Calculations on rubidium thallium cadmium fluoride (RbTlCdF4) in I4mm with r2SCAN shifted to the HSE06 gap yield an onset of direct absorption at 1 per μm of 5.39 eV, a theoretical onset above band gap of 0.12 eV, an onset of direct absorption at 10 per μm of 5.41 eV, a direct absorption at 589 nm of 0.00 per μm and an efficiency of an ideal solar cell 0.5 μm thick by direct absorption of 0.0 %.
With r2SCAN+U, we obtain for Li2WSi2O7 in P-1 a hole mass (along a) of 1.6 m_e and a hole mass (at 4° from b) of 27 m_e.
Calculations on intermetallic BaInGa2 in Pnma with r²SCAN yield a unscreened plasma energy of free electrons of 3.03 eV, a least unscreened plasma energy over polarisations of 2.32 eV, a lowest plasmon of 10.97 eV, a sunlight absorbed by an opaque piece of 44 %, a daylight through a 10 nm film of 20 % and a width of hyperbolic range of 0.00 eV.
Calculations on magnesium manganese tin oxide (Mg2MnSnO6) in R3 with r2SCAN+U yield an electrons per atom (filled shells, O 2p) of 5.2 and a band centre from the valence band top (filled shells, O 2p) of -2.06 eV.
Calculations on intermetallic Mg3PdZn2 in P4/mmm with r²SCAN yield an energy of formation of -0.32 eV per atom.
Calculations on YMn2GeC in Cmcm with r²SCAN yield a bulk modulus of 98 GPa.
Calculations on intermetallic Sc2Bi in P4/nmm with r²SCAN yield a net spin moment (with spin-orbit coupling) of 0.43 μB per formula unit.
With r2SCAN+rVV10, we obtain for KVBrCl6 in C2 an effective density of valence states at 300 K of 3.2e+20 per cm³, a distance to the next valence band of its spin of 0.56 eV and a distance to the valence top of the other spin of 0.62 eV.